Calculated properties

crystal  space group  system  theory  isotropic ¹⁷O hyperfine coupling a [MHz]  axial ¹⁷O hyperfine coupling b (A∥ = a + 2b) [MHz]  quadrupole coupling eQVzz/h of ¹⁷O [MHz]  net spin on the atom (in its Voronoi cell) [electrons]
alpha-Al2O3  R-3c  P on O's site, charge 0, spin 1/2, about C2 symmetry, nucleus: O with 4 Al at 1.86 to 2.03 Å, 2.73 Å from the atom with the most spin, mean of 2 alike  PBEsol on HSE06 geometries  -8.10  -4.44  3.01  0.029